{"formula": "(001) surface of SnF₄", "case": "reaction Sn* + 4 F* + 3 Hdmae(g) → Sn vacancy + SnF(dmae)3(g) + 3 HF(g) (dmae = 2-dimethylaminoethoxide) at a top Sn atom (originally bonded to 6 F), 1.65 nm² cell", "xc": "rev-vdW-DF2//r²SCAN+rVV10", "remark": "r2SCAN+rVV10 missed its lab check on which materials etch", "overall reaction energy per atom removed [eV]": 2.63}
{"formula": "ScF₃(100) (6-fold coordinated site)", "case": "reaction Sc* + 3 F* + H(Me2amd)(g) → Sc vacancy + ScF2(Me2amd)(g) + HF(g) (Me2amd = N,N'-dimethylacetamidinate) at a top Sc atom (originally bonded to 6 F), 1.62 nm² cell", "xc": "rev-vdW-DF2//r²SCAN+rVV10", "remark": "r2SCAN+rVV10 missed its lab check on which materials etch; includes a rearrangement of the surface; the vacancy's form may be peculiar to r2SCAN+rVV10", "overall reaction energy per atom removed [eV]": 4.28}